DFT results

compound; symmetry; case; theory; result
RbSb2Se4; P-1, #2; -; r²SCAN; computed bandgap 1.34 eV
Mg(OH)F; Pnma, #62; -; r²SCAN, averaged at 300 K, over all directions; average hole effective mass 2.17 m₀
PrAl2Si2; P-3m1, #164; (0001) slab; r²SCAN+rVV10; specific surface energy 1.03 J m-2
Hf2AuAl3; R-3m, #166; (10-11) slab; r²SCAN+rVV10; specific surface energy 2.04 J m-2